At the r²SCAN level, IrO₂ (P4₂/mnm, no. 136) (rutile type, shear system (010)[001], other stress components held at zero) (remark: run without spin, though a magnetic state lies lower at the highest stress; past the peak, where the crystal may have given way) shows a distance between the Ir-O neighbours that the load stretches most (at 42.9% shear strain) of 2.187 Å.